formula & system & theory & remark & result \\
\hline
(0001) surface of β-Si₃N₄ with NH₂ and NH coverages of 6.0 and 6.0 nm⁻² & surface N atom (bonded to 2 H and Si, and to Ga of the adsorbate; donating an H bond to N; level with the adsorbate-free surface's top heavy atom) beside intact adsorbed GaMe3, coverage = 0.67/nm2 & r²SCAN+rVV10 & - & nitrogen–hydrogen bond length 1.02 angstrom; nitrogen–silicon bond length 1.77 angstrom; distance from surface N to the bonded Ga atom of the adsorbate 2.14 angstrom; H-bond distance between its own H and the accepting N atom 2.06 angstrom \\
bare Ru(0001) & N atom (in NH2; bonded to 2 H, and to 2 Ru of the surface; one of 2 alike) of the adsorbed product of the step N2H4 → NH2* + NH2* (N2H4 dissociates at its N-N bond), coverage 0.99 per nm² & r²SCAN+rVV10 & the product may have lower forms & nitrogen–hydrogen bond length 1.02 angstrom; N–Ru bond length to the surface 2.11 angstrom; vertical distance above the highest heavy atom of the adsorbate-free surface 1.7 angstrom \\
amorphous SiO₂ with 4.1 F atoms/nm² & N atom (bonded to H and 2 C; donating an H bond to F) of intact adsorbed imidazole, coverage = 0.69/nm2 & r²SCAN+rVV10 & one small patch, and a learned potential made the glass; the surface is metastable, as it has a lower form & nitrogen–hydrogen bond length 1.01 angstrom; shortest N-C bond distance 1.33 angstrom; longest N-C bond distance 1.37 angstrom; H-bond distance between its own H and the accepting F atom 2.02 angstrom; vertical distance above the highest heavy atom of the adsorbate-free surface -1.2 angstrom \\